{"formula": "Rh(CH2CHCH2)(CH2CHCH) adsorbate on the RhAl(110) slab with mixed Al–Rh termination and a pre-existing I adlayer of 3.0 atoms/nm²", "case": "surface cell area 1.01 nm²", "xc": "rev-vdW-DF2", "nearest-neighbour Rh_ads–Al_surf distance [angstrom]": 2.38, "shortest adsorbate-surface Rh-Rh bond length [angstrom]": 2.73, "nearest-neighbour C_ads–Rh_surf distance [angstrom]": 2.13, "longest intra-adsorbate Rh-C bond length [angstrom]": 2.34, "longest intra-adsorbate C-C bond length [angstrom]": 1.46}